Calculated properties

InAlTe3 [#155] / PBEsol / softest optical mode frequency at q = 0 (negative if unstable) 42.21 cm-1
Cd4Zn2Se2Te3S [P1], -1% biaxial strain in the (100) plane / MACE-MPA-0 (machine-learned potential) / softest optical mode frequency at q = 0 (negative if unstable) 36.63 cm-1
D022 VPt3, +3% biaxial strain in (100), no Poisson relaxation / HSE06 / softest optical mode frequency at q = 0 (negative if unstable) 44.82 cm-1
Ba3Lu2O7 [#139], biaxially strained by +1% in the (110) plane / r2SCAN / softest optical mode frequency at q = 0 (negative if unstable) 54.08 cm-1
Ni4ZnSb [#12] / r2SCAN / softest optical mode frequency at q = 0 (negative if unstable) 60.11 cm-1
L12 TaCo3 [#221], biaxially strained by +2.4% in the (111) plane / EAM (force field) / softest optical mode frequency at q = 0 (negative if unstable) 139.7 cm-1
InAl5PAs5 [#25], P = 2 GPa / PBEsol / softest optical mode frequency at q = 0 (negative if unstable) 49.17 cm-1 / direction-averaged lattice contribution to the thermal conductivity at 300 K 23.45 W/(m·K) / isotopically pure lattice thermal conductivity κ_pure at 300 K, averaged over x, y and z 23.46 W/(m·K)
CaHgI2 [#166] / rev-vdW-DF2 / softest optical mode frequency at q = 0 (negative if unstable) 17.40 cm-1
TaMnIrAl [#216], +1.5% [111] uniaxial strain / MACE-MPA-0 (machine-learned potential) / softest optical mode frequency at q = 0 (negative if unstable) 144.5 cm-1
Cu2SiO4 [#122], biaxially strained by +0.8% in the (001) plane / r2SCAN / softest optical mode frequency at q = 0 (negative if unstable) -57.63 cm-1
H4GeNCl3 [R3] / MACE-MPA-0+D3(BJ) (machine-learned potential) / softest optical mode frequency at q = 0 (negative if unstable) 49.44 cm-1
Sn2ZnO2Cl2 [#12] / rVV10 / softest optical mode frequency at q = 0 (negative if unstable) 69.70 cm-1
NSe2O [P-1] / rVV10 / softest optical mode frequency at q = 0 (negative if unstable) 39.81 cm-1
KMgVO4 [#63] / PET-OMAD-S (machine-learned potential) / softest optical mode frequency at q = 0 (negative if unstable) -93.46 cm-1
CaAgGaSe2S [#1] / PET-OMat-S (machine-learned potential) / softest optical mode frequency at q = 0 (negative if unstable) 31.48 cm-1
NaIF2 [#194] / PBEsol+D3(BJ) / softest optical mode frequency at q = 0 (negative if unstable) -66.54 cm-1